Simulation summary

1. the reaction MoF2* → MoF* + F* on Mo/Si-terminated tetragonal MoSi2(110): harmonic transition-state theory on r²SCAN+rVV10//rev-vdW-DF2 (remark: the same calculation in rev-vdW-DF2 missed its lab check on barriers) log10(k$_{f}$/s⁻¹) at 200 °C 2.1, log10(k$_{f}$/s⁻¹) at 300 °C 4.0, log10(k$_{f}$/s⁻¹) at 400 °C 5.3, 300 °C reverse rate constant per site at unit coverages, log10(k/s⁻¹) 8.4
2. cubic diamond (C), nickel at a substitutional site, charge 0, spin 1, about C3v symmetry, nucleus: C with 4 C at 1.54 to 1.56 Å, 2.94 Å from the atom with the most spin, mean of 3 alike: r²SCAN on HSE06 geometries N↑ − N↓ in the atom's Voronoi cell 0.012 electrons
3. zinc-blende GaP [F-43m], Mg on Ga's site next to a vacancy of P, charge +1, spin 1/2, about C3v symmetry, nucleus: P with 4 Ga at 2.32 to 2.39 Å, 2.32 Å from the atom with the most spin, mean of 3 alike: PBEsol on HSE06 geometries (remark: this charge is never the stable one) N↑ − N↓ in the atom's Voronoi cell 0.018 electrons
4. Al,H-codoped polar orthorhombic Hf$_{0.5}$Zr$_{0.5}$O$_{2}$ (Pca2₁) with Al on 6.25% of cation sites and H on 3.12% of anion sites, zero stress, single Hf$_{15}$Zr$_{15}$Al$_{2}$O$_{62}$H$_{2}$ SQS, homogeneous polarization switching via the tetragonal phase: r²SCAN+rVV10 volume per cation at the transition state 33.40 Å^3, calculated band-gap energy (at the transition state) 4.55 eV
5. zinc-blende InP [F-43m], Au on In's site, in its lowest form at each charge: HSE06 hybrid DFT (remark: the spin is unsure) ΔE$_{f}$ (q = 0) at a hydrostatic volume change ΔV/V$_{0}$ = -1.5% -52 meV, ΔE$_{f}$ (q = 0) at a hydrostatic volume change ΔV/V$_{0}$ = +1.5% 49 meV, formation energy shift for q = 0 under -2% in-plane biaxial strain on (001), energetically preferred orientation -197 meV, formation energy shift for q = 0 under +2% in-plane biaxial strain on (001), energetically preferred orientation -14 meV, formation energy at -1% strain under [110] uniaxial stress relative to the unstrained crystal, charge state 0, energetically most favourable orientation -32 meV, formation energy at +1% strain under [110] uniaxial stress relative to the unstrained crystal, charge state 0, energetically most favourable orientation -34 meV
6. a free-standing (100) film of 6 cation layers cut from polar orthorhombic (Pca21) Hf0.5Zr0.5O2, polar axis c, Hf and Zr in alternate planes, 1×2 cell, bare, doped with 2 Nd for Hf and 1 O vacancy per 51 Å² cell, dopants in the middle layers: PBEsol on r²SCAN+rVV10 geometries (remark: not checked against measurements; the doped film is only metastable) E$_{sol}$, Nd from hexagonal Nd$_{2}$O$_{3}$, monoclinic HfO$_{2}$ given off 0.601 eV per Nd
7. Ia-3 phase of In$_{2}$O$_{3}$ in which selenium substitutes for 4.17% of the oxygen atoms (1.9×10²¹ dopants per cm³), regularly spaced neutral dopants, constrained to the pristine r2SCAN cell, no SO coupling: HSE06 on r²SCAN geometries (remark: not checked against measurements) shift of the lowest VBM sublevel (doped − undoped) -0.141 eV, share of the valence-band-edge spectral weight in the lowest split level 20 %, energy of the second-lowest VBM-derived level in the doped crystal relative to the undoped VBM -0.018 eV, weight of the second-lowest split VBM level in the spectral function 62 %
8. acac loss from adsorbed IrO(acac), giving IrO* + acac*, on Ir(100), acac: acetylacetonate: rev-vdW-DF2 (remark: this method puts whole depositions too far uphill) reaction energy E$_{rxn}$, non-interacting separate adsorbates -1.05 eV
9. clean hexagonal La$_{2}$O$_{3}$(0001), ordered monolayer of the carboxylic acid C9H18O2 (R-COOH → RCOO* + H*, R = octyl, H* on a surface anion), packing density 2.99 molecules/nm², 2 per supercell: BEEF-vdW on rev-vdW-DF2 geometries (remark: this kind of calculation missed its lab check; such changes were mostly too negative; includes a rearrangement of the surface) Φ$_{coated}$ − Φ$_{uncoated}$ (step in E$_{vac}$ at zero band bending) -0.75 eV
10. HfZrO$_{4}$ [Pc], gold replacing hafnium, polar orthorhombic phase, Hf and Zr in alternate (001) planes, charge -2, spin 1/2, about C1 symmetry, nucleus: Au with 4 O at 2.09 to 2.24 Å, part of the defect and with the most spin: HSE06 hybrid DFT (remark: transition-metal guests' couplings missed their lab check; the orbital term is left out, and may be large) ¹⁹⁷Au hyperfine A-tensor eigenvalue closest to zero -173 MHz, intermediate-magnitude principal value of the ¹⁹⁷Au hyperfine tensor -177 MHz, A(¹⁹⁷Au) principal value (largest in magnitude) -253 MHz, core-polarization term of ¹⁹⁷Au A$_{iso}$ -102 MHz
11. half-monolayer (2×1) phase of O in triply coordinated sites on Mo(110), C atom (in C8H21N2Si; bonded to N and 3 C; one of 2 alike) of reacted SiH2(NHtBu)2 (split into C8H21N2Si (on O) and H (on Mo)), surface coverage 0.55 nm⁻²: r²SCAN+rVV10 (remark: other products may be lower) C–N bond length 1.48 Å, bonded C–C distance 1.53 Å, height along the surface normal, measured from the adsorbate-free slab's topmost heavy atom 3.3 Å
12. LiTaO$_{3}$ [R3c], cleavage along the (10$\bar{1}$1) plane, corrugated cut in the LiNbO$_{3}$-type structure, halves interpenetrating by 0.60 Å, O the outermost species on both sides: r2SCAN meta-GGA (remark: this cut was chosen for its relaxed work, and a flat one may break fewer bonds) decohesion energy without relaxation at a separation of 1.05 Å beyond the equilibrium interplanar spacing 2.960 J m⁻², decohesion energy without relaxation at a separation of 1.4 Å beyond the equilibrium interplanar spacing 3.912 J m⁻², decohesion energy without relaxation at a separation of 1.9 Å beyond the equilibrium interplanar spacing 4.839 J m⁻², decohesion energy without relaxation at a separation of 2.6 Å beyond the equilibrium interplanar spacing 5.510 J m⁻², decohesion energy without relaxation at a separation of 3.6 Å beyond the equilibrium interplanar spacing 5.854 J m⁻²
13. a-InGaZnO (In:Ga:Zn = 5:1:3), O atom (bonded to 4 In and 1 Zn at 2.03 to 2.49 Å), quenched sample no. 6, free of defects: r2SCAN meta-GGA (remark: such values missed their lab check; a learned potential made the glass) oxygen-17 quadrupolar coupling C_Q -2.16 MHz, EFG tensor asymmetry 0.57
14. C-type Y$_{2}$O$_{3}$, nickel replacing yttrium, Y site, CN = 6 (O), d$_{avg}$ = 2.28 Å, M = 1 μB (q = -2), 0 μB (q = -3), metastable at q = -2: HSE06 hybrid DFT (remark: it has rearranged away from the named sites; such values missed their lab check) Franck–Condon relaxation energy in charge state -2 after a vertical transition from charge state -3 1.15 eV, Huang–Rhys factor S for relaxation in charge state -2 from the geometry of charge state -3 46, effective phonon energy ħΩ in charge state -2, along the -2/-3 configuration coordinate 20 meV, Franck–Condon relaxation energy in charge state -3 after a vertical transition from charge state -2 1.31 eV, Huang–Rhys factor S for relaxation in charge state -3 from the geometry of charge state -2 41, effective phonon energy ħΩ in charge state -3, along the -2/-3 configuration coordinate 27 meV
15. Si$_{2}$H$_{6}$ adsorbed on a Ru(10$\bar{1}$5) slab already carrying 2.4 Me-amd per nm², 1.69 nm² cell, Me-amd: N,N'-dimethylacetamidinate: rev-vdW-DF2 (remark: this method missed its lab check on clean surfaces; an adsorbate has partly split; an adsorbed state may be short-lived; it may split as it lands) E$_{ads}$ (negative if bound) -4.01 eV
16. aqueous cleavage of the Si-Ge bond of Si(OH)-Ge at a corner of a ten-atom cage cut from silicon and capped with H, as on a (111) face, with Si elsewhere (a cluster model of SiGe) by F⁻, associative pathway, 3 additional explicit waters, etchant concentration 1 mol/L: LC-ωPBE-D3(BJ)/SMD//B3LYP-D4 (remark: this method missed its lab check; no saddle was found, so a constrained structure stands in for it) Gibbs free energy of TS2 (Si–Ge bond cleavage) relative to the separated reactants at 25 °C 69.3 kJ/mol
17. aqueous H$_{2}$O$_{2}$ with HF oxidizing the Ge-Ge bond of the germanium model cluster Ge(OH)$_{3}$-GeH$_{3}$, 3 extra waters included explicitly, relative to the preassociated etchant at 1 M, multistep oxidation path: PBE0-D3(BJ)/SMD//B3LYP-D4 (remark: this method missed its lab check; B3LYP-D4 and ωB97M-V disagree, so the saddle may be misplaced; ωB97M-V's barriers for Ge and SiGe are far above those from measured etch rates) Gibbs free energy barrier at 25 °C (largest rise from the reactants or any preceding minimum) 122.9 kJ/mol, log10 k (Eyring, per bond, k in s⁻¹, 25 °C, 1 M preassociated etchant) -8.7
18. bare GaAs(110), Sn atom (bonded to 3 N, and to As of the surface) of intact adsorbed Sn(NMe2)4, coverage 0.74 per nm²: r²SCAN on r²SCAN+rVV10 geometries (remark: partly dissociated, with a bond stretched by over 18%) ground-state Bader charge of Sn 1.79 e, q$_{Bader}$(Sn) with the core hole (hole charge included) 1.86 e, increase in the adsorbate's Bader electron population with the core hole (an overestimate of the charge transfer) 0.49
19. bare MgO(100), one impact of a neutral 25 eV H atom, incident along the normal, on a line that passes 1.09 Å from O at the top and 1.11 Å from Mg at the top, slab at 0 K, at the moment of the greatest force on the projectile: r²SCAN molecular dynamics (remark: the slab is thin for this impact; one trajectory, not a mean) instantaneous penetration depth of the projectile from the topmost host atom (negative above it) 4.56 Å
20. Au at an Ni site in a-Ni$_{50}$Ta$_{50}$, averaged over sites: r2SCAN meta-GGA (remark: a learned potential made the glass) Bader charge on the Au atom -1.31 e, Bader volume of Au 19.4 Å^3, magnetic moment of Au 0 Bohr magnetons, separation of the gold atom from its closest neighbor 2.48 Å
21. gaseous HfCl3(acac), name: (acetylacetonato)trichlorohafnium: G0W0@ωB97X-D3(BJ)//ωB97X-D3(BJ) (remark: not checked against measurements) binding energy of occupied level 13 counted down from the HOMO, degenerate levels counted once 14.6 eV, binding energy of occupied level 14 counted down from the HOMO, degenerate levels counted once 15.2 eV, binding energy of occupied level 15 counted down from the HOMO, degenerate levels counted once 15.2 eV, binding energy of occupied level 16 counted down from the HOMO, degenerate levels counted once 15.7 eV, binding energy of occupied level 17 counted down from the HOMO, degenerate levels counted once 15.8 eV, binding energy of occupied level 18 counted down from the HOMO, degenerate levels counted once 16.3 eV
22. the reaction acac* + CH3CH2OH* → Hacac* + CH3CH2O* on Pt(111), Hacac: acetylacetone (enol), acac: acetylacetonate: harmonic transition-state theory on RPBE//rev-vdW-DF2 log₁₀(k$_{1}$/s⁻¹), forward step, per site with θ = 1 for each adsorbed reactant, T = 200 °C 6.6, log₁₀(k$_{1}$/s⁻¹), forward step, per site with θ = 1 for each adsorbed reactant, T = 300 °C 7.6, log₁₀(k$_{1}$/s⁻¹), forward step, per site with θ = 1 for each adsorbed reactant, T = 400 °C 8.3, 300 °C reverse rate constant per site at unit coverages, log10(k/s⁻¹) 13.1
23. Ta at a Si site of the [001] Σ5 (310) symmetric tilt grain boundary in C1 (CaF2-type) NiSi$_{2}$, solute coverage of one atom per 0.92 nm²: r2SCAN meta-GGA (remark: not checked against measurements; may depend strongly on the coverage; the fracture surfaces are metastable; the cut leaves faces that lie above the crystal's plain ones) Rice-Wang ΔW$_{sep}$ per solute, most favorable free-surface site on either side of the fracture (< 0 embrittling) 0.97 eV, change in work of separation per area, solute in the most favourable surface site on either side of the fracture 0.17 J m⁻², free-surface segregation energy from its most stable form, off the lattice sites beside an empty Si site, in bulk NiSi2 (negative if bound) (solute at its most stable site on either fracture surface) -0.18 eV
24. bare Ni(100), etch step HF(g) → F (on 2 Ni) + H (on 2 Ni) (HF breaking its H-F bond), 0.96 nm² cell: rev-vdW-DF2//r²SCAN+rVV10 (remark: not checked against measurements) intrinsic activation energy (relative to the adsorbed reactant) 0.21 eV, transition state energy with respect to the separated reactants 0.14 eV, activation energy of the reverse reaction 0.96 eV, effective activation energy E$_{a}$,eff (largest uphill climb from any state to a later one) 0.21 eV
25. bare WC(0001), ending in W, ordered monolayer of the phosphonic acid C10H6F17O3P (R-PO(OH)2 → RPO3H* + ½ H2, R = 1H,1H,2H,2H-perfluorodecyl): optB88-vdW on rev-vdW-DF2 geometries (remark: this kind of calculation missed its lab check) packing density with the lowest energy per molecule among 2.28, 2.73 and 3.42 3.42 molecules/nm²
26. O-covered CoSi$_{2}$(111), Si-Co-Si trilayer terminated (12.8 O per nm², starting from the bare surface), surface unit cell of 1.10 nm²: r²SCAN+rVV10 (remark: a rebuilt layer, which a real surface needn't reach) average Bader charge before modification on lifted surface Si bonded to 4 added O 0.41 e, ⟨q$_{Bader}$⟩ after modification, lifted surface Si bonded to 4 added O 3.34 e
27. a-Ga-Zn-O (cation ratio Ga:Zn = 1:5), Zn atom (bonded to 3 O and 1 H; to 4 O without the defect; 1.70 Å from the defect) at interstitial H (charge -1; as H on metal; nearest metals Zn at 1.6 Å, Zn at 1.7 Å, Zn at 2.4 Å, Zn at 2.4 Å and Zn at 3.0 Å): r2SCAN meta-GGA (remark: not checked against measurements; a learned potential made the glass; usually not the lowest form at this charge; without the cell's charged background, about 0.2 eV higher per unit of positive charge; with the core hole its sign may differ) Zn 1s binding energy shift without final-state effects, relative to the Zn average in the defect-free film 0.52 eV, ΔE$_{B}$(Zn 1s, initial state) with respect to the same site in the defect-free cell -0.02 eV
28. hydroxylated bixbyite In2O3(111), with 3.4 bridging OH per nm², C atom (in C2F3O2; bonded to 3 F and C) of the adsorbed product of the step OH* + CF3COOH → O2CCF3* + H2O, coverage 0.56 per nm²: r²SCAN ΔSCF on r²SCAN+rVV10 geometries (remark: its lab check passed, but had no case like this; the product may have lower forms) BE(C 1s) relative to E$_{vac}$ of the surface prior to adsorption (single-line experimental calibration) 296.97 eV
29. bare β-Ga2O3(010), surface Ga atom (bonded to 3 O, and to F of the adsorbate; 0.1 Å above the adsorbate-free surface's top heavy atom) beside reacted WF6 (split into F5W (on Ga and O) and F (on Ga)), coverage 0.73 per nm²: r²SCAN+rVV10 (remark: the surface is metastable, as it has a lower form; other products may be lower) minimum bond distance r$_{min}$(Ga–O) 1.76 Å, longest Ga–O bond length 1.96 Å, r(Ga_surf–F_ads) 1.75 Å
30. F-43m ZnTe host with gallium incorporated at 1.56% of the zinc lattice positions (2.8×10²⁰ cm⁻³), neutral dopant repeated periodically, cell clamped at the dopant-free r2SCAN+rVV10 lattice, SO coupling ignored: TASK on r²SCAN geometries (remark: not checked against measurements) doping-induced valence band edge shift (aligned at the host cores) -0.008 eV, VBM spectral weight 100 %, Ga contribution to the valence band maximum 0.1 %, exchange splitting of the valence band maximum (minority minus majority spin) 0.007 eV, ΔE$_{C}$ on doping (host-core aligned) 0.029 eV, spectral weight retained by the conduction band edge 81 %
31. F-43m InSb host with magnesium incorporated at 6.25% of the indium lattice positions (9.0×10²⁰ cm⁻³), neutral dopant repeated periodically, cell clamped at the dopant-free r2SCAN+rVV10 lattice, SO coupling ignored: HSE06 on r²SCAN geometries (remark: not checked against measurements) energy of the VBM above the Fermi level for the undoped host at the same hole concentration, assuming rigid bands 0.313 eV, electronic density of states at E$_{F}$ from the undoped band structure, held rigid with the same number of valence band holes 4.7e+21 per eV per cm³
32. magnesium and molybdenum co-doped GaN, hexagonal BN-like polymorph with planarity enforced, 12.5% and 4.17% of cation sites respectively, zero stress, one Ga$_{40}$Mg$_{6}$Mo$_{2}$N$_{48}$ special quasirandom structure (SQS): r2SCAN meta-GGA (remark: not checked against measurements) total energy relative to the wurtzite structure 339.9 meV per formula unit